Within rev-vdW-DF2, SiH3Cl adsorbed on Si-terminated PtSi(011) (axes b < a < c) precovered with 3.8 CH3 per nm² (1.58 nm² of surface per periodic cell) is found to have a length of the Si–H bond in the adsorbed state of 1.49 Å and a length of the Si–Cl bond in the adsorbed state of 2.07 Å.
SiH3Cl adsorbed on the Si-terminated (111) face of C54-type TiSi2 after preadsorption of 5.9 I atoms per nm² (1.36 nm² of surface per periodic cell) was studied in rev-vdW-DF2 (remark: the layer has a lower arrangement that the search missed), where its length of the Si–H bond in the adsorbed state equals 1.49 Å and its length of the Si–Cl bond in the adsorbed state equals 2.07 Å.
SiH4 adsorbed on Si-terminated IrSi(011) (axes b < a < c) precovered with 8.9 Cl per nm² (1.57 nm² cell) was studied in rev-vdW-DF2, where its length of the Si–H bond in the adsorbed state equals 1.49 Å.
SiH2CH3 adsorbed on the Si-terminated CoSi2(111) surface pre-covered by 5.4 Co nm⁻² (1.12 nm² of surface per periodic cell) was studied in rev-vdW-DF2, where its length of the Si–H bond in the adsorbed state equals 1.69 Å.